| formula | space group | case | method | remark | result |
|---|---|---|---|---|---|
| zinc-blende AlAs | F-43m | Ta on Al's site | hybrid DFT (HSE06) | spin-orbit coupling matters here, and is left out; less sure for a partly filled d or f shell | transition level above valence band (+2/+1) 0.44 eV; transition level below conduction band (+2/+1) 1.65 eV; transition level above valence band (+1/0) 1.02 eV; transition level below conduction band (+1/0) 1.07 eV |
| beta-SiC | - | nickel-on-silicon substitution, net spin 2 μB at charge 0 and 3 μB at charge -1 | hybrid DFT (HSE06) | - | transition level above valence band (0/-1) 0.93 eV; transition level below conduction band (0/-1) 1.30 eV |
| N on O's site in amorphous Ga2O3 | - | at an O site originally bonded to Ga at 1.82 Å, Ga at 1.87 Å, Ga at 2.16 Å | DFT (r2SCAN) | a learned potential made the glass; not checked against measurements, and a related check on crystals missed; one site in one model | transition level above valence band (+1/-1) 0.81 eV |
| monoclinic HfO2 | P21/c | Cd on Hf's site, net spin 0 μB at charge 0 and 1 μB at charge -1 | DFT (r2SCAN) | one charge is never the lowest (negative U); this method missed its lab check | transition level above valence band (0/-1) 0.42 eV; transition level below conduction band (0/-1) 4.17 eV |